| Formula | Symmetry | System | Functional | Remark | Result |
|---|---|---|---|---|---|
| magnesium zinc selenide (MgZnSe2) | Cmmm, No. 65 | - | LDA | doubtful: it includes the strain energy of another functional's geometry | formation energy per atom -0.87 eV per atom |
| barium lanthanum zinc oxide (BaLa2ZnO5) | I4/mcm, No. 140 | Ga(Zn), 1 in every 4 substituted | HSE06 | - | computed energy gap between occupied and unoccupied states 0.000 eV |
| CeTeCl | - | (001) film, about 8 Å thick | PBEsol+SOC | - | E_vac − EF 4.68 eV |
| Sc4TiIn5 intermetallic | P4/mmm, No. 123 | (101) surface, 9.3 Å thick film | PBEsol | - | surface energy γ 1.44 J m-2 |
| Fe2Co3Ir7 intermetallic | Cmmm, No. 65 | - | optB88-vdW | - | net spin moment 0.66 μ_B/atom |
| Mg3Ir2Ag | P4/mmm | (110) surface, 11.2 Å film | PBEsol | - | surface energy γ 1.61 J m-2 |
| hafnium titanium vanadium telluride (Hf2TiVTe8) | C2/m, No. 12 | - | LDA | - | net spin moment 0.11 μ_B/atom |
| Ge2Bi2Te5 | R3m, No. 160 | Sb(Ge) (site 2 of 2), 1 in every 8 substituted | LDA | doubtful: it includes the strain energy of another functional's geometry | substitution energy E_sub 0.34 eV |
| rubidium strontium chloride (RbSrCl3) | Pnma, No. 62 | (100) surface, 7.9 Å thick film | r2SCAN | - | computed minimum direct band gap 5.370 eV |
| BaMnCO3F2 | P63/m, No. 176 | Sr(Ba), 1 in every 6 substituted | r2SCAN | - | substitution energy E_sub 0.47 eV |
| NbSnS3Se | P3m1, No. 156 | - | optB88-vdW | - | electronic DOS in a window of about ±0.4 eV centered on the Fermi energy 0.358 states/eV per atom |
| zirconium manganese silicide (Zr6MnSi2) | P31m, No. 157 | Mn(i)⁰, 27-atom supercell | PBEsol | - | electronic DOS in a window of about ±0.4 eV centered on the Fermi energy 0.949 states/eV per atom |